Simulation summary

[transition-state theory with Eckart tunneling on PBE0-D3(BJ)//ωB97X-D3(BJ)] gas-phase reaction between SiBr4 and SiCl3 yielding SiBr3 and SiBrCl3 by abstraction: log10 of the rate constant in cm³ molecule⁻¹ s⁻¹ (100 °C, high-pressure limit) = -16.7, log10 of the rate constant in cm³ molecule⁻¹ s⁻¹ (200 °C, high-pressure limit) = -16.2, log10 of the rate constant in cm³ molecule⁻¹ s⁻¹ (300 °C, high-pressure limit) = -15.9, log10 of the rate constant in cm³ molecule⁻¹ s⁻¹ (400 °C, high-pressure limit) = -15.7